Crystal  Method  Remark  E$_a$ from the adsorbed reactant [eV]
CH$_3$NHC* → CH$_3$NC* + H* on Ir(111)  r²SCAN+rVV10//rev-vdW-DF2  the same calculation in rev-vdW-DF2 missed its lab check  1.29